CuCoP (P4/nmm) by PET-OMat-S (machine-learned potential) → average volume per atom 12.0 Å³/atom